DFT results

Calculations on Cs2AgRuCl6 (space group P-3m1) with r²SCAN+rVV10 yield a hole mass (in the ab plane) of 3.7 m_e and a hole mass (along c) of 2.6 m_e.
With r²SCAN+rVV10, we obtain for C2O5F2 (space group P41212) a hole mass (in the ab plane) of 16 m_e and a hole mass (along c) of 11 m_e.
Calculations on Mn12O7F17 (space group P1) with r²SCAN+U yield a hole mass (along [1−10]) of 0.78 m_e.
With r²SCAN, we obtain for Ba3CrNp2O9 (space group P-3m1) a hole mass (in the ab plane) of 4.7 m_e and a hole mass (along c) of 11 m_e.